{"compound": "clean Ag(111)", "system": "ordered monolayer of the thiol C6H5F9S (R-SH → RS* + ½ H2, R = 1H,1H,2H,2H-perfluorohexyl), areal density 3.47 nm⁻², 1-molecule supercell", "method": "optB88-vdW on rev-vdW-DF2 geometries", "remark": "not checked against measurements; without the metal adatoms that real thiolates bind", "energy of reaction per attached molecule starting from the unfunctionalised substrate and the gas (negative if downhill) [eV]": -1.42}
{"compound": "InGaZnO4 with an amorphous structure", "system": "Zn atom (bonded to 5 O at 1.95 to 2.37 Å), defect-free, melt-quenched sample 7", "method": "r2SCAN with semicore states", "remark": "such values missed their lab check; a learned potential made the glass; the sign means little, as η is near 1", "C_Q (e²qQ/h) of ⁶⁷Zn [MHz]": 14.1}